Compound  Space group  Method  Remark  Energy of mixing from Ga5AlP2As4 and In5AlP2As4 in the R3 structure [meV/atom]
Al1 As4 Ga3 In2 P2  P1  rSCAN  doubtful: it includes the strain energy of another functional's geometry  13.10